| Crystal | Method | Interfacial energy [J m⁻²] |
|---|---|---|
| Pb/ZnSe(001) | DFT (r2SCAN) | 0.33 |
| Y/SiGe(110) | DFT (r2SCAN) | -2.41 |
| ZrAl3/SiGe(001) | DFT (r2SCAN) | 0.57 |
| PdSi/In2AsP(001) | DFT (r2SCAN) | 0.67 |
| W/AlGaSb2(001) | DFT (r2SCAN) | 1.74 |
| Rh2Ge/Si(001) | DFT (r2SCAN) | -0.63 |
| AuAl2 on β-Ga2O3(001) | DFT (r2SCAN) | -2.36 |
| ZrB12/GaN(000-1) | DFT (r2SCAN) | 0.50 |
| Pt3Si/Ge(001) | DFT (r2SCAN) | 0.07 |
| AuSb2/InAlAs2(001) | DFT (r2SCAN) | 0.57 |
| RhSi/GaN(0001) | DFT (r2SCAN) | 1.74 |
| YGa6/InAlP2(110) | DFT (r2SCAN) | 0.36 |
| Sc3Si5/Si(001), with segregated S | DFT (r2SCAN) | 0.64 |
| YRh2/diamond(001) | DFT (r2SCAN) | 3.78 |
| TaSi2/Si(111), with segregated Sn | DFT (r2SCAN) | 1.82 |
| ScPd/O-terminated diamond(110) | DFT (r2SCAN) | -2.48 |
| Zr2Si/Si(111), with segregated As | DFT (r2SCAN) | 0.66 |
| Zr3Ga2/Si(110) | DFT (r2SCAN) | 0.35 |
| BaSi6 on Si(001) | DFT (r2SCAN) | 0.28 |
| YRh5/InGaP2(001) | DFT (r2SCAN) | -1.34 |
| RhO2/ZnO(000-1) | DFT (r2SCAN) | 1.62 |
| Rh2Ge/GaN(10-10) | DFT (r2SCAN) | 1.64 |
| Sc3Si5/H-terminated diamond(111) | DFT (r2SCAN) | -0.05 |
| Co/β-Ga2O3(100) | DFT (r2SCAN) | 2.50 |